Simulation summary

Formula, System, Theory, Remark, κ_lat at 300 K with boundary scattering (L = 20 nm) [W/(m·K)], κ_lat at 300 K with boundary scattering (L = 100 nm) [W/(m·K)], κ_lat at 300 K with boundary scattering (L = 1000 nm) [W/(m·K)]
InN, "In-site Zr, defects of charge +1 at 1×10²⁰ cm⁻³, no scattering by free electrons or holes, mean over crystal directions", PBEsol (partly with r²SCAN force constants) + T-matrix and Boltzmann transport, the same calculation in r2SCAN missed its lab check on dopants that give free carriers; the defect's scattering is probably a little low; the host's gap nearly or wholly closes in this functional, 10.6, 26.0, 52.7
AlSb, "interstitial Cu, defect charge +1, concentration 1e20 cm⁻³, carrier-phonon scattering not included", PBEsol (partly with r²SCAN force constants) + T-matrix and Boltzmann transport, "the same calculation in r2SCAN missed its lab check on dopants that give free carriers; the defect's scattering is probably a little low; rough, as an atom is too loosely held to be harmonic", 3.82, 7.71, 14.7